First-principles data

Task: estimate the SCAN result for ordered Ge<sub>0.1</sub>Si<sub>0.9</sub> (space group R3m).
Answer: hole mass (harmonic mean over directions) 0.219 m_e

Task: estimate the GFN1-xTB (tight binding) result for W3MoSe8 (space group Pmm2) (+0.75% biaxial strain in the (010) plane).
Answer: hole mass (harmonic mean over directions) 0.710 m_e, energy relative to the unstrained cell 1.308 meV/atom and mean in-plane stress, positive in tension 1.405 GPa

Task: estimate the PBE+D3(BJ) result for MoSeTe (space group P-6m2).
Answer: hole mass (harmonic mean over directions) 0.792 m_e

Q: What does mBJ give for ordered ZnS<sub>0.2</sub>Se<sub>0.6</sub>Te<sub>0.2</sub> (space group Imm2) ((001) plane strained biaxially by +3%)?
A: The hole mass (harmonic mean over directions) is 0.470 m_e.

Q: What does GGA-PBEsol give for anti-Ruddlesden–Popper As<sub>2</sub>Ba<sub>4</sub>O (space group I4/mmm)?
A: The hole mass (harmonic mean over directions) is 0.249 m_e.

Q: What does GGA-PBE give for lead metasilicate (PbSiO<sub>3</sub>) (space group R32) (constrained to the PbGeO<sub>3</sub> lattice)?
A: The hole mass (harmonic mean over directions) is 0.667 m_e.

Task: estimate the GGA-PBEsol result for Ba<sub>2</sub>BiO<sub>6</sub>Ta (space group C2/m) (remark: doubtful).
Answer: hole mass (harmonic mean over directions) 0.421 m_e

Task: estimate the LDA result for Al3P2As (space group Imm2).
Answer: hole mass (harmonic mean over directions) 0.309 m_e

Q: What does PBE+D3(BJ) give for ordered MgSn<sub>0.5</sub>Si<sub>0.5</sub>O<sub>3</sub> (space group R3) (remark: doubtful)?
A: The hole mass (harmonic mean over directions) is 2.116 m_e.

Task: estimate the LDA result for Ge<sub>6</sub>Si<sub>5</sub>Sn (space group Pmm2) (remark: doubtful: the gap is so narrow that the bands may be inverted).
Answer: hole mass (harmonic mean over directions) 0.162 m_e

Q: What does vdW-DF2 give for ordered MoS<sub>1.25</sub>Se<sub>0.75</sub> (space group Cm)?
A: The hole mass (harmonic mean over directions) is 0.960 m_e.

Q: What does optB88-vdW give for niobium pentoxide (Nb<sub>2</sub>O<sub>5</sub>) (space group P2<sub>1</sub>/m) (uniaxial [100] strain of +1.2%)?
A: The hole mass (harmonic mean over directions) is 2.833 m_e.

Q: What does r²SCAN give for Pb3SO6 (space group Cmcm) (remark: doubtful)?
A: The hole mass (harmonic mean over directions) is 4.228 m_e.

Task: estimate the GGA-PBE result for cubic spinel germanium nitride (uniaxial ε_[110] = +2%, ε<sub>⊥</sub> = 0) (remark: doubtful).
Answer: hole mass (harmonic mean over directions) 0.923 m_e

Task: estimate the GGA-PBE result for SnZr5N8 (space group R-3m).
Answer: hole mass (harmonic mean over directions) 0.620 m_e

Experimentally, TiO2 (I41/amd) has a hole mass of 0.8 m_e (anatase, 298 K).
Task: estimate the GLLB-SC result for anatase TiO2 (space group I41/amd).
Answer: hole mass (harmonic mean over directions) 1.760 m_e